Simulation summary

crystal; space group; case; method; remark; result
Al1 Cu3; Pmmn; Cu–vacancy pair on the Al sublattice, with lattice parameters ordered a < b; GGA-PBEsol; "the same calculation in r2SCAN missed its lab check on diffusion in compounds; its lowest form is Cu vacancy plus 2 × Cu on Al's site"; "diffusion barrier along [010] with the lowest metastable state along the pathway as the energy zero 0.86 eV; saddle-point energy relative to the unreconstructed defect, along b 0.75 eV"
titanium trialuminide (Al3Ti); I4/mmm; titanium self-interstitial, TiAl3 prototype, Pearson symbol tI8; RPBE; "the same calculation in r2SCAN missed its lab check on diffusion in compounds; its lowest form is Ti on Al's site plus Al interstitial"; "Em (∥ c) from the lowest metastable minimum on the path 1.77 eV; energy of the saddle point for c-axis diffusion above the unreconstructed defect configuration 0.78 eV"
W adatom on Si-terminated W5Si3-type W5Si3(101); -; lowest-energy displacement pattern found for the top atoms in the termination's own unit cell; GGA-PBEsol; "the same calculation in r2SCAN missed its lab check on pure metals' adatoms; its lowest form is W on Si's site plus Si adatom; a lower path may exist"; migration barrier across [-1-11] relative to the lowest metastable state on the path 1.90 eV